HZO (I-4m2)
functional: TPSS
remark: doubtful: it includes the strain energy of another functional's geometry
ΔE relative to the C2/m ordered structure (25% unlike pairs): -1.064 meV atom⁻¹